Simulation summary

## In4BAs2Sb3 in Cm
PET-OMat-S+D3(BJ) (machine-learned potential) results
lowest zone-center optical phonon frequency (negative if imaginary): 32.67 cm-1

## 2H-stannic sulfide, -1% uniaxial strain along [1-100]
PBE+D3(BJ) results
lowest zone-center optical phonon frequency (negative if imaginary): 198.1 cm-1